TaBiO5 (C2/c, no. 15); TM; conduction-band effective mass: 1.13 mₑ
La4Ga4O4Se3S5 (Pm, no. 6); HSE12s+SOC; conduction-band effective mass: 0.53 mₑ
NaScSeTe (R3m, no. 160); r2SCAN; conduction-band effective mass: 0.65 mₑ
NaLi5H4At2 (C222, no. 21); PBEsol; conduction-band effective mass: 0.34 mₑ